DFT results

| Crystal | Symmetry | Functional | Result |
|---|---|---|---|
| Y(SeO3)F | P21/m | DFT-r2SCAN | Se–O nearest-neighbor distance 1.67 Å; Y–F nearest-neighbor distance 2.19 Å |
| MnSc2HfS6 (manganese scandium hafnium sulfide) | R3 | DFT-r2SCAN | volume 20.9 Å³ per atom |